Calculated properties

We ran DD-RSH-CAM on Fe2 O5 Zr1 [No. 63] and found that its calculated largest spacing between adjacent energy levels near the Fermi level is 5.199 eV, its calculated electronic gap between occupied and empty levels is 5.199 eV and its maximum spin magnetic moment on a single atom is 4.306 μB. When the point defect As_Sn in Si1 Sn3 Zr5 [No. 193] (1 out of 12) is calculated with r2SCAN meta-GGA, the lattice parameter a is 8.643 angstrom, the c-axis length is 5.855 angstrom, the doped-site bond distance d_avg, averaged over the 13 nearest neighbours is 3.171 angstrom and the ΔV/V (per-atom volumes) is -1.122 %. We ran AM05 on C2 Pt1 V5 [No. 71] (remark: doubtful: it includes the strain energy of another functional's geometry) and found that its ΔH_f is -0.47 eV atom⁻¹. We ran HSE06 hybrid DFT on the (100) surface of Ag5F3Br2 [C2/m] (5.1 Å film) and found that its calculated min. direct gap is 2.598 eV. We ran PET-OMat-S (machine-learned potential) on C1 N2 Nb2 Zr1 [No. 164] (remark: without LO-TO splitting) and found that its highest phonon wavenumber at q = 0 (without LO–TO splitting) is 616 cm-1. We ran r2SCAN+SOC on the (11-20) surface of LaIrGe [P63/mmc] (8.5 Å film) and found that its E_vac − E_F is 3.77 eV. We ran DFT-LDA on the point defect Tlᵢ× in pseudo-hollandite TlCr₅Se₈ (28-atom supercell, referenced to the pure elements) (remark: doubtful: it includes the strain energy of another functional's geometry) and found that its energy of formation is 0.02 eV. We ran DFT-LDA on Ir1 Ru2 W1 [No. 63] and found that its density of states N(E) averaged over approximately E_F ± 0.4 eV is 0.661 states/eV per atom. When a neutral Cu interstitial in Ba2ZrGeO6 [Fm-3m] (40-atom cell) is calculated with DFT (PBEsol) (remark: doubtful), the total magnetic moment per cell is 0.248 μB and the maximum spin magnetic moment on a single atom is 0.027 μB. We ran optPBE-vdW on a neutral Rh interstitial in La6RhSn2 [P31m] (27-atom cell) and found that its density of states N(E) averaged over approximately E_F ± 0.4 eV is 1.056 states/eV per atom. We ran OFR2 on the point defect V_Ba× in As2 Ba1 Ir1 Ni1 [No. 119] (25-atom supercell, referenced to the pure elements) (remark: doubtful: it includes the strain energy of another functional's geometry) and found that its energy of formation is 2.67 eV. We ran DFT (PBEsol) on the point defect Co_Fe× (next to 8 Fe) in Co2 Fe5 Ni1 [No. 139] (32-atom host supercell) and found that its mean outward displacement of first-shell atoms from the defect site is -0.001 angstrom and its maximum atomic displacement in the host lattice is 0.004 angstrom. When Rh3 Ti1 Zr2(001) [No. 71] (slab thickness = 7.3 Å) is calculated with DFT (PBEsol), the calculated E_g is 0.00 eV. When the point defect Fe_Cr in C6 Cr1 Nb2 Ta3 [No. 156] (1 out of 4) is calculated with DFT (PBEsol), the density of states N(E) averaged over approximately E_F ± 0.4 eV is 0.385 states/eV per atom, the electron spin polarization in an energy window around E_F is 5.43 %, the total magnetic moment per cell is 6.222 μB and the maximum spin magnetic moment on a single atom is 1.646 μB. We ran r2SCAN+SOC on Ir2 Mo1(100) [No. 62] (slab thickness = 7.1 Å) and found that its calculated E_g is 0.00 eV. When Mo1 Nb1 W1(110) [No. 107] (slab thickness = 11.2 Å) is calculated with PET-MAD-S 1.6 (machine-learned potential), the γ_surf is 2.90 J/m^2. When Hf1 In1 Pt9 Ti1 [No. 139] is calculated with PET-OMAD-S (machine-learned potential), the speed of sound (shear waves, polycrystal) is 2.239 km/s and the elastic Debye temperature θ_D is 299.3 K. When La2 S3(010) [No. 12] (slab thickness = 12.6 Å) is calculated with HSE06 hybrid DFT, the ionisation energy is 5.62 eV. When Mo3 V8(001) [No. 12] (slab thickness = 11.3 Å) is calculated with DFT (PBEsol), the γ_surf is 3.21 J/m^2. When the point defect Ge_Ga in Ga1 Mg3 Ni2 [No. 227] (1 out of 4) is calculated with HSEsol, the density of states N(E) averaged over approximately E_F ± 0.4 eV is 0.327 states/eV per atom. When the point defect Se_Cl (site 2 of 3) in Bi1 Cl6 Y1 [No. 5] (1 out of 24) is calculated with vdW-DF-C09, the total magnetic moment per cell is 1 μB and the maximum spin magnetic moment on a single atom is 0.818 μB. We ran r2SCAN meta-GGA on Ce1 Ir1 O6 Sr2(010) [No. 14] (slab thickness = 11.7 Å) and found that its net magnetic moment μ is 0.10 μB per atom. When N substituting for O (next to 2 Ge and 1 Ti) in TiGeO4 [Pmc21] (1 in 16) is calculated with DFT (PBEsol), the calculated largest spacing between adjacent energy levels near the Fermi level is 1.546 eV and the calculated electronic gap between occupied and empty levels is 0.719 eV. When the (001) surface of Ta3Zn2N [P4132] (6.9 Å film) is calculated with r2SCAN meta-GGA, the average nearest-neighbor distance is 2.224 angstrom, the extent of the slab's atomic coordinates along the surface normal is 6.042 angstrom and the minimum interatomic distance is 1.954 angstrom. We ran HSE06 hybrid DFT on Rh1 Sn1 [No. 164] and found that its density of states N(E) averaged over approximately E_F ± 0.4 eV is 0.339 states/eV per atom. We ran r2SCAN+SOC on La1 Mg2 Pt2 [No. 139] and found that its density of states N(E) averaged over approximately E_F ± 0.2 eV is 0.432 states/eV per atom. When Au2 In1 Sr1(101̄0) [No. 194] (slab thickness = 4.1 Å) is calculated with WC, the density of states N(E) averaged over approximately E_F ± 0.2 eV is 0.467 states/eV per atom. We ran HSE06 hybrid DFT on tetragonal U₃Si(101) (slab thickness = 4.8 Å) and found that its calculated E_g is 0.00 eV. When bulk U3Si (I4/mcm) is measured, the band gap is 0 eV (metallic, no gap). When Al3 Ga1 Ge2 La2 Pd2 [No. 5] is calculated with vdW-DF-C09 (remark: doubtful: it includes the strain energy of another functional's geometry), the enthalpy of mixing ΔH_mix from the Imm2 end members LaPdGa₂Ge and LaPdAl₂Ge is 9.019 meV atom⁻¹. When Al5 Sc6 Zn1 [No. 65] is calculated with HSE06 hybrid DFT (remark: doubtful: it includes the strain energy of another functional's geometry), the ΔH_f is -0.50 eV atom⁻¹. We ran DFT-LDA on the point defect V_Te× in S3 Sn2 Te1 [No. 156] (24-atom supercell, referenced to the pure elements) and found that its energy of formation is 0.43 eV. When the point defect Ir_Ta in Ta₂AlC MAX phase [No. 194] (1 out of 16) is calculated with r2SCAN meta-GGA, the density of states N(E) averaged over approximately E_F ± 0.4 eV is 0.339 states/eV per atom.